Within r2SCAN+rVV10, NaLiTeO₄ (space group P2/c) is found to have a ΔHf of -1.6 eV atom⁻¹.
Sr₂NiRuO₆ (space group Fm3̄m) was studied in r2SCAN meta-GGA, where its ΔHf equals -2.0 eV atom⁻¹.
BaGeO₂Te (space group Ima2) was studied in r2SCAN+rVV10, where its ΔHf equals -1.9 eV atom⁻¹.
Within HSE06 hybrid DFT, AlP (aluminum phosphide) (space group Cmc2₁) is found to have a ΔHf of -0.7 eV atom⁻¹. In the lab, AlP (F-43m) shows a formation enthalpy of -164.5 kJ/mol (298 K, relative to white phosphorus).
Within r2SCAN+D3, Br (bromine) (space group Immm) is found to have a ΔHf of 0.1 eV atom⁻¹.
Li₃PS₄ (lithium thiophosphate) (space group I4̄3m) was studied in DFT (PBE), where its ΔHf equals -0.9 eV atom⁻¹.
Within r2SCAN meta-GGA, TmRh₃Si₂ (space group Imma) is found to have a ΔHf of -1.1 eV atom⁻¹.
Li₃ZnAlS₄ (space group Pc) was studied in r2SCANh, where its ΔHf equals -1.4 eV atom⁻¹.